Q: What does PBEsol give for KLaSn2O6 (P4/mmm)?
A: The lowest zone-centre optic mode frequency (negative when imaginary) is 35.71 cm^-1.

Task: estimate the SevenNet-0 (machine-learned potential) result for MnFeSn (P63/mmc).
Answer: lowest zone-centre optic mode frequency (negative when imaginary) -63.64 cm^-1

Q: What does PBE give for NbW2Mo (Pm)?
A: The lowest zone-centre optic mode frequency (negative when imaginary) is 141.9 cm^-1.

Q: What does PBEsol give for SnSi3 (P3m1)?
A: The lowest zone-centre optic mode frequency (negative when imaginary) is 64.82 cm^-1.